Computed values

According to GGA-PBEsol, monoclinic Ni3Sn4 (space group C2/m, monoclinic) (+3.6% [010]/[100] shear strain) has a lowest optical phonon at the zone centre (negative if imaginary) of 95.73 cm⁻¹.
At the r²SCAN level, BaSr2MgO (space group P4/mmm) shows a lowest optical phonon at the zone centre (negative if imaginary) of 15.53 cm⁻¹.